Simulation summary

- inverse spinel zinc orthostannate in P4122, interstitial Ag (Ag_i): r2SCAN (remark: the guest may have taken a host atom's site; this charge state isn't settled) minimum Ag–O interatomic distance in charge state +3 2.14 Å
- YAG (YAG), interstitial Ag (Ag_i): r2SCAN minimum Ag–O interatomic distance in charge state +3 1.87 Å, minimum Ag–O interatomic distance in charge state +2 1.94 Å, minimum Ag–O interatomic distance in charge state +1 2.01 Å
- PbZrO3 in Pbam, Ag on Zr's site: HSE06 minimum Ag–O interatomic distance in charge state +1 2.00 Å, off-centre displacement of the Ag atom at charge +1 0.10 Å, minimum Ag–O interatomic distance in charge state 0 2.01 Å, off-centre displacement of the Ag atom at charge 0 0.07 Å, minimum Ag–O interatomic distance in charge state -1 2.01 Å, off-centre displacement of the Ag atom at charge -1 0.07 Å